Calculated properties

The initial uptake of PCl3 with no inhibitor on H-terminated Ge(100)-(2×1) (one H per dimer atom) vs. a-SiO₂ (4.1 OH/nm²) (partial pressure of the precursor: 10 Pa) was studied in transition-state theory on r2SCAN+rVV10 (no better than guessing on published processes) (remark: this method missed its lab check on sticking probabilities; first steps on ideal surfaces, not a film's selectivity; one patch of a glass that a learned potential made; the limits are for a further step that takes 1 s or no time; the slab has a lower form; this approach missed its lab check on selectivity; uptake on H-terminated Ge may be too low), where its lower bound on log10 of the uptake rate on hydrogen-terminated germanium relative to SiO₂ at 400 °C equals -7.7, its lower bound on log10 of the uptake rate on hydrogen-terminated germanium relative to SiO₂ at 500 °C equals -8.4, its lower bound on log10 of the uptake rate on hydrogen-terminated germanium relative to SiO₂ at 600 °C equals -8.9, its upper bound of log₁₀ of the uptake rate on hydrogen-terminated germanium relative to SiO₂ at 400 °C equals 0.3, its upper bound of log₁₀ of the uptake rate on hydrogen-terminated germanium relative to SiO₂ at 500 °C equals 0.3 and its upper bound of log₁₀ of the uptake rate on hydrogen-terminated germanium relative to SiO₂ at 600 °C equals 0.3.